Calculated properties

compound	symmetry	case	theory	remark	result
amorphous InGaZnO₄ surface at a coverage of 6.9 OH per nm²	-	F atom (bonded to Zn and Ga of the surface) of reacted NF3 (split into FNO (with O from the slab, with no bond to the surface), F (on Ga and Zn) and F (on Ga)), coverage 0.86 × 10¹⁴ cm⁻²	r²SCAN ΔSCF on r²SCAN+rVV10 geometries	not checked against measurements; one small patch, and a learned potential made the glass; the surface is metastable, as it has a lower form; other products may be lower	core-level F 1s binding-energy shift (relative to F bonded to N in gaseous NF3) -4.92 eV; initial-state part of the F 1s shift (relative to F bonded to N in gaseous NF3) -3.08 eV; final-state (screening) part of the F 1s shift (relative to F bonded to N in gaseous NF3) -1.84 eV
InP (F-43m) with Be on 3.12% of the In sites (6.1×10²⁰ cm⁻³)	-	periodic array of neutral dopants, at the undoped r2SCAN+rVV10 lattice, no spin-orbit coupling	LAK on r²SCAN geometries	not checked against measurements	number of free holes per dopant 1
Ru(0001), with a quarter layer of O in hcp hollows (2×2)	-	reaction Hf(NMe2)4 → Hf(NMe2)3* + NMe2* (Hf(NMe2)4 = tetrakis(dimethylamido)hafnium), 1.01 nm² cell	optB88-vdW//r²SCAN+rVV10	not checked against measurements	reaction energy (from the separated reactants to the adsorbed products, with the surface annealed) -2.65 eV
Cu	Fm-3m	Al-F pair (Al on Cu's site and F on Cu's site), 108-site supercell, 4.35 Å apart, on lattice sites 4.37 Å apart, sharing 1 host neighbour	DFT-r2SCAN	-	change in the relaxation volume on pairing 0.1 Å³; largest displacement of a host atom 0.07 Å; Bader charge of Al 1.77 e; shortest Al-Cu distance 2.52 Å; displacement of Al off the lattice site 0.01 Å; Bader charge of F -0.75 e
SiFCH₃(ads) → SiCH₃(ads) + F(ads) on Si-terminated NbSi₂(101̄2)	-	-	RPBE//rev-vdW-DF2	the surface itself rearranges	activation barrier from the adsorbed reactant 0.49 eV
a-HfO₂ with a surface OH coverage of 6.7 per nm²	-	reaction OH* + BuNH2 → C4H10N* + H2O (BuNH2 = butylamine), supercell area of 1.19 nm²	HSE06-D3(BJ)//r²SCAN+rVV10	r2SCAN+rVV10 missed its lab check on barriers; one patch of a glass that a learned potential made	activation barrier (from the adsorbed state) 1.25 eV; transition-state energy (relative to the separated reactants) -0.32 eV
the gas-phase ion-pair formation e⁻ + MoCl2I → MoCl2⁺ + I⁻ + e⁻	-	-	ωB97M-V//ωB97X-D3(BJ)	not checked against measurements	thermochemical threshold energy at 0 K 8.26 eV
clean, distorted cubic TaN(100) surface	-	surface Ta atom (bonded to 5 N, and to N of the adsorbate; 0.6 Å below the adsorbate-free surface's top heavy atom) beside intact adsorbed SiMe3(NMe2), coverage 0.65 × 10¹⁴ cm⁻²	RPBE ΔSCF on r²SCAN+rVV10 geometries	its lab check passed, but had no case like this; the thin slab distorts; the surface is metastable, as it has a lower form; the slab is probably too thin, so it may be 0.4 eV off; at best metastable, as a reacted form is lower	core-level Ta 4f7/2 binding-energy shift (relative to the substrate's own line) -0.03 eV
H-terminated Si(100)-(2×1), one H per dimer atom, with 2.5 HF per nm² adsorbed	-	cell area 1.18 nm²	r²SCAN+rVV10	a rebuilt layer, which a real surface needn't reach; from a provisional projection	mean H-Si ICOHP (added H bonded to 1 Si) -5.99 eV; mean H-Si bond order ICOBI (added H bonded to 1 Si) 0.94
Ge(100)-(2×1) with coadsorbed OH and H (one pair per dimer, all OH along one edge of the dimer row)	-	band of the symmetric C-H stretch of CH3 bonded to Si (3 modes per cell) at the reacting site after the step O-H* + SiMe3(NMe2) → O-SiMe3* + HNMe2, simulation cell of 1.3 nm²	r²SCAN+rVV10	not checked against measurements; this method's intensities are noisy on Si and Ge, and weak ones by twofold or more; the product may have lower forms	infrared intensity (per cell, field normal to the surface) 1.0 km/mol
H-covered 4H-SiC(0001) surface with steps one bilayer high	-	reaction SiH2(g) + H* → SiH3* (insertion in a surface bond) at a surface C atom at a step's edge, surface supercell of 2.62 nm²	ωB97M-V//r²SCAN+rVV10	not checked against measurements; a barrierless path may exist; a structure isn't fully relaxed	transition-state energy (relative to the separated reactants) 0.71 eV
an isolated pair of neutral K and Fe atoms	-	lowest electronic state found, head-on collision, by centre-of-mass energy	scalar-relativistic r²SCAN	not checked against measurements	distance of closest approach (at 1 eV) 1.963 Å; distance of closest approach (at 3 eV) 1.726 Å; distance of closest approach (at 10 eV) 1.427 Å; distance of closest approach (at 30 eV) 1.179 Å; distance of closest approach (at 100 eV) 0.905 Å; distance of closest approach (at 300 eV) 0.693 Å